DFT results

CuInP2S6-type monolayer of CuGaP2S6, in a form with the mobile ion in the middle plane, moved towards the other metal, on the polar form's lattice by DFT (PBEsol) (remark: not checked against measurements) -> E − E_polar 179.28 meV per 10-atom cell
reaction MoH2Cp2* + H* → MoH2(Cp)* + CpH* on Mo(321) precovered with 10.8 H per nm², surface cell area 1.67 nm² by harmonic transition-state theory on rev-vdW-DF2 (remark: this method missed its lab check on clean surfaces' barriers; an adsorbate's ring lies on the surface, and has nearly left its metal; a lower path, on which other bonds change too, may exist; only an estimate, as no saddle converged; may be too fast, as any rise to the separated fragments isn't counted) -> common logarithm of the rate constant of the forward reaction in s⁻¹ per site, at 200 °C and unit coverages -8.3, common logarithm of the rate constant of the forward reaction in s⁻¹ per site, at 300 °C and unit coverages -4.4, common logarithm of the rate constant of the forward reaction in s⁻¹ per site, at 400 °C and unit coverages -1.7